Calculated properties

Compound; Space group; System; Theory; Remark; Result
transition state of the gas-phase ligand exchange Nb(N(CH3)2)5 + BH3 → NbH(N(CH3)2)4 + BH2N(CH3)2; -; reaction step 2 of 2 on the singlet potential energy surface; ωB97X-D3(BJ); -; "Nb-N bond length (bond that breaks during the reaction) 3.43 Å; bond order (Mayer) of the Nb–N bond broken on going from reactants to products 0.04; B-H bond length (bond that breaks during the reaction) 1.74 Å; bond order (Mayer) of the B–H bond broken on going from reactants to products 0.22; Nb–H distance (bond formed in the reaction) 1.78 Å; Mayer bond order (MBO) of the Nb–H bond created during the reaction 0.75"
single Ni self-adatom on Ni(111) under 3% biaxial compression; -; -; RPBE; not checked against measurements; ΔE_hop, easy direction 0.081 eV
β-Si3N4(0001) with 6.0 NH2 and 6.0 NH per nm²; -; "band of the bend of NH bonded to two Si (the lower in wavenumber of 2 such; one mode per cell) at the reacting site before the step N-H* + N-Hf(NH2)3* → (N)2Hf(NH2)2* + NH3 (earlier: HfCl4 binds at N-H and loses Cl as HCl, then NH3 replaces the grafted group's Cl with NH2, releasing HCl (three times)), 1.5 nm² cell"; PBEsol; not checked against measurements; IR intensity per cell with the field normal to the surface 0.0 km/mol
HfSiO4; I41/amd; Ti on Hf's site next to interstitial H, charge 0, spin 1/2, about C1 symmetry, nucleus: O with 1 Si at 1.62 Å, 1 Hf at 2.11 Å and 1 Ti at 2.17 Å, 2.17 Å from the atom with the most spin; HSE06; the sign means little, as η is near 1; "quadrupolar coupling constant χ of oxygen-17 -2.97 MHz; quadrupole asymmetry parameter 0.92"
the aqueous cleavage of the Si-N bond of SiF3-NHSi(CH3)3 (a cluster model of SiCN) by F⁻; -; 3 further explicit waters, etchant at 1 mol/L, associative path; ωB97M-V/SMD//B3LYP-D4; this method missed its lab check; "electronic energy of INT3 (adduct) relative to the separated reactants -137.2 kJ mol⁻¹; electronic energy ΔE of transition state 4 (Si–N bond rupture) referenced to the free reactants -97.2 kJ mol⁻¹; electronic energy ΔE of the product complex referenced to the free reactants -118.9 kJ mol⁻¹"
amorphous 5:1:6 indium-gallium-zinc oxide; -; "O atom (bonded to 2 In and 2 Zn; 3.60 Å from the defect) at interstitial H (charge +1; as a hydroxyl; nearest metals Ga at 2.6 Å, In at 2.7 Å, In at 2.8 Å, In at 2.9 Å and Zn at 3.3 Å)"; HSE06 on r²SCAN geometries; "such values missed their lab check; a learned potential made the glass; the sign means little, as η is near 1"; oxygen-17 quadrupolar coupling C_Q -2.98 MHz
COOH on the (321) surface of molybdenum precovered with 3.0 (CH3)3CN species per nm²; -; cell cross-section 1.67 nm^2; rev-vdW-DF2; "the layer rearranges into a lower form than its reference; the search may have missed a lower arrangement of the layer"; "net QTAIM charge on the adsorbate -1.18 e; change in work function due to adsorption -0.04 eV; highest-frequency harmonic mode of the adsorbate 3506 cm-1"
zincblende GaP; -; point defect Pd_Ga, total spin moment of 3 μB in the 0 charge state and 2 μB in the -1 charge state; HSE06 + one-dimensional multiphonon theory; "the spin is unsure; from an extrapolated curve; other routes probably dominate; such values missed their lab check badly, and real capture can be far faster"; "hole capture cross section by direct multiphonon emission at 300 K for the defect in charge state -1 1.1e-18 cm²; hole capture cross section by direct multiphonon emission at 150 K for the defect in charge state -1 1.9e-20 cm²; hole capture cross section by direct multiphonon emission at 450 K for the defect in charge state -1 1.5e-17 cm²; hole trapping coefficient at 300 K via direct multiphonon emission, trap charge state -1 prior to capture 1.6e-11 cm³/s; activation energy of the hole capture cross section near 300 K for charge state -1 0.17 eV"
diamond (C); -; Al_C–V_C, total spin moment of 1 μB in the 0 charge state and 2 μB in the -1 charge state; HISS; -; "ΔQ (0/-1) 1.48 amu^½ Å; maximum displacement of any atom between the q = 0 and q = -1 geometries 0.27 Å"
one H atom on free-standing pristine monolayer 1H-WS2; -; -; HSE06-D3(BJ) on r²SCAN+rVV10 geometries; "r2SCAN+rVV10 missed the one such barrier measured; bonds of the sheet break open; partly strain, at r2SCAN+rVV10's lattice constant"; "energy of the membrane-crossing transition state relative to the separated atom and sheet 0.63 eV; energy at the through-sheet transition state with respect to half a H2 molecule 2.89 eV"
amorphous HfO2 bearing 6.7 fluorine atoms per square nanometer; -; "Si atom (in Cl3Si; bonded to 3 Cl, and to O of the surface) of reacted SiCl4 (split into Cl3Si (on O) and Cl (on Hf)), surface coverage 0.84 nm⁻²"; r²SCAN ΔSCF on r²SCAN+rVV10 geometries; "not checked against measurements; one small patch, and a learned potential made the glass; the surface is metastable, as it has a lower form; other products may be lower"; "ΔBE(Si 2p3/2) vs. gas-phase SiCl4 (reference Si bonded to 4 Cl) -1.18 eV; Si 2p3/2 initial-state shift vs. Si bound to 4 Cl in SiCl4(g) -0.19 eV; final-state contribution to the Si 2p3/2 core-level shift relative to Si bonded to 4 Cl in gas-phase SiCl4 -0.99 eV"
amorphous Al2O3 with an amorphous HfO2 overlayer; -; "Al atom (bonded to 4 O at 1.70 to 1.84 Å; 2.6 Å from the defect's centre; 4.4 Å into the amorphous Al2O3 from the interface) at an O vacancy (charge +2; 5.1 Å into the amorphous Al2O3 from the interface) in a stack"; HSE06 ΔSCF; "atoms' shifts narrowly missed their lab check; one small model of the interface; includes a wider rearrangement of the stack; the frozen core made Al's shifts 12% off in test molecules"; Al 2p BE shift (reference: mean peak position inside the amorphous Al2O3, defect absent) 1.40 eV
zincblende InP; F-43m, cubic; N_P–P_In, most favourable atomic arrangement for each defect charge; HSE06; the pair may not be bound; "CTL (+2/0) referenced to the valence band edge, cell volume changed hydrostatically by -1.5% 0.631 eV; CTL (+2/0) referenced to the valence band edge, cell volume changed hydrostatically by +1.5% 0.629 eV; ε(+2/0) − E_VBM at -2% (001) biaxial strain, lowest-energy orientation 0.579 eV; ε(+2/0) − E_VBM at +2% (001) biaxial strain, lowest-energy orientation 0.548 eV; (+2/0) charge transition level above the VBM at -1% strain under uniaxial stress along [110], most favorable defect orientation 0.563 eV; (+2/0) charge transition level above the VBM at +1% strain under uniaxial stress along [110], most favorable defect orientation 0.593 eV"
rearranged configuration of a-SiO2 with free surface OH after HCl adsorption at 0.7 molecules/nm²; -; 1.45 nm^2 surface supercell; r²SCAN+rVV10; "a rebuilt layer, which a real surface needn't reach; one patch of a glass that a learned potential made"; number of severed backbonds in the slab cell 6
2H-MoTe2; P63/mmc, hexagonal; point defect Ag_Mo, dopant-favourable growth limit, (Δμ_Ag, Δμ_Mo) = (-0.12, -0.92) eV with respect to the elements; r²SCAN+rVV10 with HSE06 band edges; "the defect may not keep this charge in a larger cell; not checked against measurements"; "charge-state -3 formation energy (EF at the VB maximum) 6.01 eV; charge-state -4 formation energy (EF at the VB maximum) 7.53 eV"
In2O3:Se (Ia-3, 6.25% of In sites, [Se] = 1.9×10²¹ cm⁻³); -; dopants: neutral and periodic, site neighbors: 6 O, lattice: undoped r2SCAN, site symmetry: 1, SOC: off; r²SCAN; "not checked against measurements; another form is close in energy, and other methods may prefer it"; "dopant-induced shift of the lowest CBM sublevel -1.401 eV; spectral weight of the lowest CBM-derived level 20 %; change in energy on doping of the second-lowest level arising from the conduction band edge splitting 0.356 eV; Bloch spectral weight of the next-to-lowest level of the split CB edge 66 %"
cubic AlAs; -; Si_Al–Si_Al, charge 0, atom: Si with 4 As at 2.34 to 2.41 Å, part of the defect; r²SCAN ΔSCF; "such values missed their lab check; one k-point can split like atoms by about 0.3 eV; the frozen core may make Si's shifts 10 to 20% too large"; Si 2p initial-state CLS vs. Si_Al (q = +1) -0.55 eV
Ru; P63/mmc; ordered alloy with Ni on 1 of 16 Ru sites, neutral Ru15Ni cell of symmetry P-6m2, in tension along [0001], other stresses relaxed; RPBE; "not checked against measurements; earlier instabilities weren't tested; the pure host has one before its peak"; "ideal strength in tension (first peak of the true stress vs. strain curve) 33.0 GPa; nominal tensile strain at the stress maximum 11.2 %; solute-induced relative change in the host's ideal strength in tension -17.1 %"
rutile GeO2; P42/mnm, tetragonal; point defect Cr_Ge, charge +1, spin 1/2, about D2h symmetry, nucleus: Ge with 6 O at 1.87 to 1.96 Å, 3.46 Å from the atom with the most spin, mean of 4 alike; HSE06; the isotropic part lacks core polarization; "isotropic component of the germanium-73 hyperfine tensor -3.14 MHz; b(⁷³Ge) (hyperfine tensor with A∥ = a + 2b) -0.25 MHz"
GaAs; F-43m, cubic; Ga-site Sn at the Ga-core Frank partial dislocation of vacancy character, Burgers vector b = 1/3⟨111⟩, dislocation line ∥ ⟨110⟩, stacking fault plane (111), most stable core found, defect spacing along the line 16.0 Å; r²SCAN; -; "nearest-neighbor distance of Sn at the dislocation core, charge state +1 2.57 Å; Loewdin partial charge of the tin atom at the dislocation core, for overall defect charge +1 0.40 e; separation between the most favourable binding site and the centre of the dislocation core in charge state +1 3.2 Å; excess Voronoi volume of its most stable site in the clean dislocation core, for charge state +1 -2.9 %"
α-GeSe; -; point defect Ta_Ge; DD-RSH-CAM; "spin-orbit coupling matters here, and is left out; less sure for a partly filled d or f shell; a charge may not be stable"; "(+3/+2) defect level above the top of the valence band 0.25 eV; (+2/+1) defect level above the top of the valence band 0.40 eV"
gas-phase dissociative electron attachment e⁻ + TaEtCl3 → TaCl3 + C2H5⁻; -; -; CCSD(T)//ωB97X-D3(BJ); "not checked against measurements; a ground state's spin is unsure"; 0 K thermochemical limit for the reaction 2.88 eV
Ni2Al3; P-3m1, trigonal; free-standing (10-10) nanofilm (thickness 0.42 nm), 4 atomic layers thick, Al-terminated top and bottom, current in the [1-210] direction at 300 K; PBEsol on rescaled r²SCAN geometries; "not checked against measurements; very sensitive to the Fermi level"; "ballistic conductance per unit width 2.49 G₀/nm; Sharvin conductance per unit area 0.464 ×10¹⁵ S/m²; ratio of ballistic conductance per cross-sectional area to that of the bulk 0.780; relative conductivity σ/σ_bulk (constant-τ approximation, same τ for both) 0.563"
an As vacancy near the interface of pseudomorphic In0.5Al0.5As on In0.5Ga0.5As(001); -; 2.2 Å into the In0.5Al0.5As from interface 1, at a site bonded to 2 Al + 2 In; TASK; "one site in one model; includes a wider rearrangement of the stack; the same calculation in HSE06 missed its lab check"; effective electron correlation energy, U_eff, of the defect in charge state -1 0.83 eV